DD-PBE0 on HSE06 geometries run on wurtzite AlN (P6_3mc, No. 186), C_N-H_i, charge -1, spin 1/2, about Cs symmetry, nucleus: Al with 3 N at 1.90 to 1.91 Å and 1 C at 1.91 Å, 2.31 Å from the atom with the most spin, mean of 2 alike (remark: this charge is never the stable one; the isotropic part lacks core polarization) finished: isotropic ²⁷Al hyperfine coupling a = 21.9 MHz, axial ²⁷Al hyperfine coupling b (A∥ = a + 2b) = 2.54 MHz